First-principles data

C1 Si1 (P3m1) ((11-20)-plane biaxial strain: +1%) was studied in PBEsol, where its hole mass (harmonic mean over directions) equals 0.628 m_e, its energy relative to the unstrained cell equals 3.535 meV/atom and its mean in-plane stress, positive in tension equals 5.390 GPa. Experiment gives unstrained C1 Si1 (α, P63mc) a hole mass of 1 m_e (weighted average).

Pu1 Se1 (Pm-3m) was studied in BLYP, where its elastic constant C12 equals 34.78 GPa, its elastic constant C44 equals 19.39 GPa, its largest spin moment on one atom equals 5.684 μB, its Poisson's ratio (Hill average) equals 0.314, its longitudinal speed of sound in a polycrystal equals 2.920 km/s and its transverse speed of sound in a polycrystal equals 1.519 km/s.

Within PBEsol, Co2 Cu3 Ni1 (P3m1) is found to have a lattice constant a of 2.469 Å, a lattice constant c of 12.35 Å, a density of 9.350 g/cm³ and a mean distance to the nearest neighbour of 2.452 Å.

N6 Ti1 W5 (P3m1) was studied in PBEsol, where its density of states within about 0.4 eV of the Fermi level equals 0.581 states/eV per atom.

ordered Ba2AlGeAs0.5P0.5 (Pm) was studied in r2SCAN, where its mean electron mass equals 0.44 electron masses.

stannite-type Cu2ZnGeTe4 ((110)-plane biaxial strain: +0.5%) was studied in PBEsol, where its theoretical band gap equals 0.00 eV.

Within HSE06, LaIrAs (I41md) (-4.5% uniaxial strain along [100]) (remark: doubtful: the average over energy may be far from the value at the Fermi level itself, and can even change the other way) is found to have a density of states within about 0.2 eV of the Fermi level of 0.313 states/eV per atom.

Within PET-OMAD-S (machine-learned potential), Ga2Al2PAs3 (P3m1) (-1% uniaxial strain along [0001]) is found to have a volume of 22.0 Å³ per atom.

Within PBEsol, Al3 As2 B4 P5 (Imm2) ((010)-plane biaxial strain: -1.5%) is found to have a volume of 15.3 Å³ per atom.

Within SevenNet-0+D3(BJ) (machine-learned potential), Ga2TeSe (P3m1) is found to have a bulk modulus of 28 GPa.

Ge1 W5 (Cmmm) was studied in BEEF-vdW, where its density of states within about 0.2 eV of the Fermi level equals 0.730 states/eV per atom.

La4 N2 O3 (C2/m) ((001)-plane biaxial strain: +2.4%) was studied in HSE06, where its longest distance from N to its first shell of neighbours equals 2.368 Å and its strain normal to the (001) plane equals -2.234 %.

Bi1 Hf1 Mg1 (P4/nmm) was studied in SG4, where its bulk modulus equals 71 GPa.

Within PET-OMAD-S (machine-learned potential), As4 In8 N3 P1 (P3m1) is found to have an elastic constant C44 of 13.41 GPa, a Poisson's ratio (Hill average) of 0.368, a Vickers hardness (empirical estimate) of 3.061 GPa, a longitudinal speed of sound in a polycrystal of 4.053 km/s, a transverse speed of sound in a polycrystal of 1.855 km/s and an elastic Debye temperature of 219.6 K.

Zr4HgC2Bi (P-6m2) was studied in LDA, where its energy of formation equals -0.76 eV per atom.

Pd1 Se1 (Fm-3m) was studied in vdW-DF2, where its density of states within about 0.2 eV of the Fermi level equals 0.700 states/eV per atom, its mean Fermi velocity equals 8.075 10⁵ m/s and its energy relative to the R-3m structure equals -16.89 meV/atom.

Within PBEsol, Cu2 Ga1 Ti1 (Fm-3m) is found to have a density of states within about 0.2 eV of the Fermi level of 0.404 states/eV per atom, a mean Fermi velocity of 5.148 10⁵ m/s, a shear modulus (Hill average) of 51.31 GPa, a Young's modulus (Hill average) of 138.7 GPa, an elastic constant C11 of 178.5 GPa and an elastic constant C12 of 143.6 GPa.

SrBiCuS2Se (Cmcm) was studied in PET-OMat-S (machine-learned potential), where its energy of formation equals -0.87 eV per atom.

Within LDA, As1 Ba2 Ga1 Pd6 (R-3m) (remark: doubtful: the average over energy may be far from the value at the Fermi level itself, and can even change the other way) is found to have a density of states within about 0.2 eV of the Fermi level of 0.332 states/eV per atom.

Si1 W1 (P4/nmm) was studied in rVV10, where its volume equals 14.5 Å³ per atom.

Se1 Sn3 Te2 (P-3m1) was studied in optPBE-vdW (remark: without LO-TO splitting), where its top optical phonon equals 134 cm⁻¹.

Mn7 N2 Pd1 (P4/mmm) was studied in PBEsol (remark: not the ground state; doubtful), where its density of states within about 0.2 eV of the Fermi level equals 0.937 states/eV per atom, its spin polarisation near the Fermi level equals -28.09 % and its largest spin moment on one atom equals 3.106 μB.

Ge2 U1 (Cmmm) ((100)-plane biaxial strain: +3%) was studied in PBEsol, where its net moment equals 0.60 μB per atom. As measured, unstrained Ge2 U1 (Cmmm) has a saturation moment per atom of 0.48 μB (magnetic measurement).

Within vdW-DF-cx, NbIrCoCu (F-43m) is found to have an energy of formation of -0.19 eV per atom.